Ca$_{2}$PdNbO$_{6}$ (P2$_{1}$/m, No. 11) by r2SCAN -> mean Bader charge (Ca) 1.61 e, mean Bader charge (Pd) 1.27 e, mean Bader charge (Nb) 2.82 e, mean Bader charge (O) -1.22 e
ZrVAl (P4mm, No. 99) by r2SCAN -> mean Bader charge (Zr) 0.75 e, mean Bader charge (V) -0.06 e, mean Bader charge (Al) -0.69 e
NbGaAl$_{2}$ (I$\bar{4}$m2, No. 119) by r2SCAN -> mean Bader charge (Nb) -0.19 e, mean Bader charge (Ga) -1.02 e, mean Bader charge (Al) 0.60 e
Ti$_{3}$AuH$_{3}$ (Pm$\bar{3}$n, No. 223) by r2SCAN -> mean Bader charge (Ti) 1.39 e, mean Bader charge (Au) -1.99 e, mean Bader charge (H) -0.72 e